Calculated properties

Q: What does DFT (PBEsol) give for K3Ta(O2)4 (No. 121)?
A: The shear modulus of elasticity is 16 GPa and the Young's modulus E is 41 GPa.

Q: What does r2SCAN+rVV10 give for IrSbTe (No. 198)?
A: The shear modulus of elasticity is 91 GPa and the Young's modulus E is 224 GPa.